Computed values

crystal  space group  case  functional  result
monoclinic Au6PdMg2  C2/m, no. 12  -  PET-OMat-S (machine-learned potential)  shear modulus (Hill average) 29.58 GPa; Young's modulus (Hill average) 81.74 GPa; Poisson's ratio (Hill average) 0.382; longitudinal speed of sound in a polycrystal 3.306 km/s; transverse speed of sound in a polycrystal 1.446 km/s; elastic Debye temperature 187.5 K
hexagonal Sc4C2SbP  P-6m2, no. 187  As_Sb, 1 in 4  PET-OMAD-S (machine-learned potential)  substitution energy -0.05 eV
monoclinic Ru5MoTaW  Cm, no. 8  -  HSE  formation energy -0.13 eV per atom
orthorhombic MgGeN2  Pna21  As substituting for Mg, 12.5% As  GGA-PBEsol  net spin moment of the cell 1 μB; largest spin moment on one atom 0.232 μB